Calculated properties

* hydrogen-free a-SiOC containing 9 at.% carbon (Si₄₂C₁₀O₆₄ cell), reaction Si-C + HF → Si-F + H-C of one molecule with one Si-C bond, one site selected for low TS energy, d(Si–C) = 1.97 Å, attacked Si with 2 O and 2 C neighbors, leaving C with 4 Si, ∠Si–C–Si = 84°, 104°, 129° from the attacked bond: PBE0-D3(BJ) on r2SCAN+rVV10 geometries (remark: the same calculation in r2SCAN+rVV10 missed its lab check on reaction energies; the glass is a bond-switching model) reaction energy (from the free gas and the empty glass, negative if favourable) -0.70 eV
* cubic ReO₃ (Pm-3m), r2SCAN-relaxed structure: LAK + Boltzmann transport with a constant mean free path (remark: the same calculation in r2SCAN missed its lab check) apparent carrier density from the size of the mean Hall coefficient at 295 K 2.54 ×10²² cm⁻³, Hall mobility at 295 K per nm of mean free path 1.91 cm²/(V s)
* alpha-Al₂O₃, complex of a magnesium substitutional on aluminum and the oxygen vacancy, energetically preferred configuration in each charge state: DD-r2SCAN (remark: the supercell may bias an open shell's anisotropy; not checked against measurements) lowest principal value of the elastic dipole (positive if it expands the crystal) (charge 0) 3.7 eV, middle principal value of the elastic dipole (positive if it expands the crystal) (charge 0) 5.1 eV, highest principal value of the elastic dipole (positive if it expands the crystal) (charge 0) 8.4 eV
* amorphous InGaZnO4 of low density (4.75 g/cm³), In atom (neighbours O at 2.07, 2.08, 2.09, 2.26 and 2.49 Å; nearest metal Ga at 3.21 Å; 2.81 Å from the defect) at interstitial H (charge +1; as a hydroxyl; nearest metals In at 2.7 Å, In at 2.8 Å, Zn at 2.9 Å, In at 3.2 Å and In at 3.6 Å): LAK ΔSCF on r2SCAN geometries (remark: not checked against measurements; a learned potential made the glass; includes a lasting rearrangement of the glass; without the cell's charged background, about 0.2 eV higher per unit of positive charge) core-level In 3d binding-energy shift (relative to its element's mean in the defect-free film) 0.48 eV
* Ru (P63/mmc), jump of one solute V atom into a neighboring Ru vacancy, 2.7 Å jump with fractional vector 1, 1, 0: r2SCAN + a wind-force scattering model (remark: this method missed its lab check; its sign is often wrong in transition metals) electron-wind coefficient K, the wind's effective charge times the resistivity (negative if pushed along the electron flow) (current along the jump) 133 μΩ cm
* wurtzite GaN with Zn on 8.33% of the cation sites and Ti on 8.33% of the cation sites, (0001) film at 0% biaxial strain, one quasi-random Ga40Zn4Ti4N48 cell: r2SCAN+rVV10 mean Bader charge of Ga 1.67 e, mean Bader charge of Zn 1.12 e, mean Bader charge of Ti 2.04 e, mean Bader charge of N -1.65 e
* HfZrO₄ (Pc), oxygen divacancy, polar orthorhombic phase, Hf and Zr in alternate (001) planes, charge +1, spin 1/2, on the O site with 1 Hf and 2 Zr at a mean 2.11 Å and the O site with 2 Hf and 2 Zr at a mean 2.19 Å, about C1 symmetry, nucleus: Zr with 6 O at 2.10 to 2.21 Å, with the most spin: PBEsol on HSE06 geometries (remark: the isotropic part lacks core polarization) axial ⁹¹Zr hyperfine coupling b (A∥ = a + 2b) -13.7 MHz
* HfSiO4 (I41/amd), Mo on Hf's site: r²SCAN Bader charge of the Mo atom (defect charge +2) 2.91 e, Bader charge of the Mo atom (defect charge +1) 2.69 e, Bader charge of the Mo atom (defect charge 0) 2.41 e, Bader charge of the Mo atom (defect charge -1) 2.02 e, Bader charge of the Mo atom (defect charge -4) 0.95 e
* CH₃C(CH₂)(CH₃)N* → CH₃C(CH₂)CH₃* + N* on Mo(321): harmonic transition-state theory on r2SCAN+rVV10//rev-vdW-DF2 (remark: the same calculation in rev-vdW-DF2 missed its lab check on barriers) log10 of the forward rate constant in s⁻¹ (200 °C) 3.9, log10 of the forward rate constant in s⁻¹ (300 °C) 5.7, log10 of the forward rate constant in s⁻¹ (400 °C) 6.9, log10 of the backward rate constant in s⁻¹ (300 °C, per site at unit coverages) 2.1
* amorphous SiO2 with 4.1 OH per nm², reaction O-H* + HfCl4 → O-HfCl3* + HCl at a full inhibitor layer of HCOOH (bound by HCOOH + OH* → CHO2* + H2O; 4.1 per nm²), less one molecule per cell,, 1.45 nm² cell, gas at 10 Pa: transition-state theory on ωB97M-V//r2SCAN+rVV10 (remark: not checked against measurements; one patch of a glass that a learned potential made; the slab has a lower form; with estimated vibrations) Arrhenius activation energy of the reaction from the adsorbed state (250 °C) 0.59 eV, log10 of the rate constant of the reaction from the adsorbed state in s⁻¹ (250 °C) 7.4, log10 of the reverse rate constant in s⁻¹ (250 °C) 9.8, Arrhenius activation energy of desorption of the gaseous product (250 °C) 0.31 eV, log10 of the rate constant of desorption of the gaseous product in s⁻¹ (250 °C) 12.6, log10 of the reaction probability per collision (250 °C) 0.0
* H-terminated Si(110) (one H per top-layer Si atom), reaction B2H6 → B2H5* + H* (opening one of the surface's Si-Si bonds), A = 1.25 nm² per cell: HSE06-D3(BJ)//r2SCAN+rVV10 (remark: not checked against measurements) reaction energy (from the separated reactants to the adsorbed products) 0.55 eV
* abstraction reaction Si(CH₃)₄ + OH → Si(CH₂)(CH₃)₃ + H₂O in the gas phase: ωB97X-D3(BJ) O-H distance (new bond in the second product) 0.96 Å, O-H Mayer bond order (new bond in the second product) 1.00, Hirshfeld charge on the O in the second product -0.33 e
* Pt_4 on TiN(111) whose next N layer is fully replaced by NH, most stable configuration found, no reaction with the surface: GGA-PBEsol (remark: the same calculation in r2SCAN+rVV10 missed its lab check; rests on an intact structure that is metastable against reacting with the surface; the program warned about an electronic state; an idealized termination) binding energy per atom against free atoms (positive if bound) 4.10 eV
* tetragonal BaTiO₃, molybdenum substitutional on titanium: DD-RSH-CAM (remark: the perfect host is probably unstable at 0 K; less sure for a partly filled d or f shell) transition level above valence band (+2/+1) 2.72 eV, transition level below conduction band (+2/+1) 1.64 eV, transition level above valence band (+1/-1) 3.01 eV, transition level below conduction band (+1/-1) 1.35 eV, transition level above valence band (-1/-3) 3.16 eV, transition level below conduction band (-1/-3) 1.19 eV
* Sb + Hf system (two neutral atoms in free space), pair energy minus the sum of the isolated-atom energies, lowest state found: scalar-relativistic LDA (remark: not checked against measurements) interaction energy (0.9 Å apart) 436.0 eV, interaction energy (1 Å apart) 276.6 eV
* fluorine-passivated wurtzite ZnO(10-10) with 11.9 fluorine atoms per nm², ligand transfer F* + Al(C2H5)3 → C2H5* + AlF(C2H5)2, which hands C2H5 to a top Zn atom (originally bonded to 4 F and 1 O), surface area of 1.34 nm² per cell: r2SCAN+rVV10 (remark: not checked against measurements; a structure isn't fully relaxed; its electronic state is in doubt; the surface is metastable, as it has a lower form) adsorption energy before reaction (negative if bound) -1.41 eV
* SiH2(NEt2)2 adsorbed on hydroxylated monoclinic HfO2(-111), with 2.3 terminal OH and 2.3 bridging OH per nm², associative (non-dissociative) adsorption at 0.57 nm⁻²: r2SCAN+rVV10 deformation energy of the surface 1.44 eV, deformation energy of the adsorbate 4.02 eV, interaction energy of the deformed adsorbate and surface -6.92 eV, nonlocal dispersion term of the adsorption energy -1.00 eV
* reaction SiH2Cl2* → SiH2Cl* + Cl* on Si-terminated C54-TiSi2(111) precovered with 10.3 Cl per nm², in-plane cell area 1.36 nm²: harmonic transition-state theory on optB88-vdW//rev-vdW-DF2 (remark: the same calculation in rev-vdW-DF2 missed its lab check on clean surfaces' barriers; the surface itself rearranges; the layer rearranges into a lower form than its reference; an adsorbed state may be short-lived; the layer has a lower arrangement that the search missed; counts from the reactant's rearranged layer; may include a further rebuilding of the surface; only an estimate, as no saddle converged) log10 of the forward rate constant in s⁻¹ (200 °C) -25.0, log10 of the forward rate constant in s⁻¹ (300 °C) -18.8, log10 of the forward rate constant in s⁻¹ (400 °C) -14.5, log10 of the backward rate constant in s⁻¹ (300 °C, per site at unit coverages) -15.2
* gaseous Ta(NtBu)(NH2)3⁻, doublet, anion of: triamido(tert-butylimido)tantalum: ωB97X-D3(BJ) (remark: the ion is at best metastable) lowest Hirshfeld spin population on one amido ligand 0.02, highest Hirshfeld spin population on one amido ligand 0.08
* bare W(110) surface, C atom (bonded to H and 2 C, and to 2 W of the surface; C-C 1.48 to 1.52 Å, C-surface W 2.29 to 2.49 Å) of intact adsorbed RuCp2, areal coverage of 0.88 per square nanometer: PBEsol ΔSCF on r2SCAN+rVV10 geometries (remark: its lab check passed, but had no case like this; partly dissociated, with a bond stretched by over 18%) core-level C 1s binding energy (from the Fermi level, calibrated to one measured line) 285.02 eV
* aqueous conversion of [Sn(C3H4N2)(OH)(H2O)2]⁺ (distorted seesaw, singlet, ligand bound by 1 ring N, protonated at ring N) to [Sn(C3H4N2)(OH)(H2O)]⁺ (trigonal pyramidal, singlet, ligand bound by 1 ring N, protonated at ring N), balanced by liquid water; ligand, in any protonation state: pyrazole: ωB97M-V/SMD//B3LYP-D4 with no outer waters (remark: not checked against measurements) standard Gibbs energy change at 25 °C -4.3 kJ/mol
* wurtzite ZnO with 33.3% Mg on the cation sublattice, (0001) film, ε_xx = ε_yy = +3%, single SQS cell (Zn₃₂Mg₁₆O₄₈): r²SCAN (remark: not checked against measurements) static permittivity perpendicular to c (at fixed strain) 7.81, static permittivity along c (at fixed strain) 9.55
* Si vacancy with added 3 H near the interface of SiO2 on the polar faces of 4H-SiC, 3.2 Å from the SiO₂/4H-SiC(0001) Si-face interface (interface 1), on the 4H-SiC side: HSE (remark: one site in one model; the defect moves or rebonds away from this site; not checked against measurements) binding energy (positive if bound) relative to 3 separate atoms of interstitial H 7.0 Å into the 4H-SiC (Fermi level at the VBM of 4H-SiC) 3.89 eV, binding energy (positive if bound) relative to 3 separate atoms of interstitial H 7.0 Å into the 4H-SiC (Fermi level at mid-gap of 4H-SiC) 11.50 eV
* SiO₂/Si(001) stack, Si atom (bonded to 4 O at 1.61 to 1.63 Å; 5.3 Å into the amorphous SiO2 from the interface) in a stack: HSE (remark: one small model of the interface) intrinsic-atomic-orbital (IAO) charge of Si (ground state) 1.84 e
* gas-phase dissociative attachment (e + Sb(OH) → OH + Sb⁻): PBE0-D3(BJ)//ωB97X-D3(BJ) (remark: not checked against measurements) thermochemical threshold energy at 0 K 1.94 eV
* Al₄Ca (I4/mmm), Al–vacancy pair on the Ca sublattice: r²SCAN (remark: this method missed its lab check on diffusion in compounds) effective formation energy (stoichiometric crystal at 300 °C) 1.70 eV
* amorphous InGaZnO_x (In/Ga/Zn molar ratio 4/2/3), O atom (bonded to 3 In and 1 Zn; 3.04 Å from the defect) at interstitial H (charge +1; as a hydroxyl; nearest metals Zn at 2.5 Å, In at 2.6 Å, In at 2.9 Å, In at 3.1 Å and Ga at 3.2 Å): r²SCAN (remark: not checked against measurements; a learned potential made the glass; without the cell's charged background, about 0.2 eV higher per unit of positive charge; with the core hole its sign may differ) initial-state O 1s binding-energy shift (relative to its element's mean in the defect-free film) 0.76 eV, initial-state O 1s binding-energy shift (relative to the same atom without the defect) 0.43 eV
* CaSi₂ (R-3m), carbon substitutional on silicon, Si (6c), 1NN: Si, 2.43 Å: RPBE + defect scattering theory (remark: not checked against measurements) residual resistivity in the dilute limit (averaged over directions) 10.2 μΩ cm per at.%
* conversion of Ru(CH₃CH(CH₂)CH₃)Cl(CO)₃* to RuCl(CO)₃* plus CH₃CH(CH₂)CH₃* on the RuAl(100) slab terminated by aluminum: rev-vdW-DF2 Ru-C distance in the transition state (breaking bond) 2.52 Å, magnitude of the transition state's imaginary frequency (rigid slab) 387 cm-1, net Bader charge on the adsorbate in the transition state -1.92 e, zero-point correction to the forward barrier -0.06 eV
* the gas-phase dissociative ionization e⁻ + InCl2(OtBu) → InCl(OtBu) + Cl⁺ + 2 e⁻: r2SCAN-D4//ωB97X-D3(BJ) (remark: not checked against measurements) thermochemical threshold energy at 0 K 16.66 eV
* third TS of OH⁻-induced Si–N bond scission in aqueous Si(NH₂)(OH)₂-NH₂ (a molecular model of silicon nitride), 3 further explicit waters, etchant at 1 mol/L, associative path; at this point: H transfer: B3LYP-D4/C-PCM Si-N distance (bond to the leaving group) 1.728 Å, magnitude of the imaginary frequency 674 cm-1
* the gas-phase reaction TaCl4(OtBu) → TaCl3(OtBu) + Cl: a collision-limit estimate on r2SCAN-D4//PBE0-D3(BJ) (remark: not checked against measurements) log10 of an upper bound on the high-pressure rate constant in s⁻¹ (200 °C) -25.0, log10 of an upper bound on the high-pressure rate constant in s⁻¹ (300 °C) -17.6, log10 of an upper bound on the high-pressure rate constant in s⁻¹ (400 °C) -12.4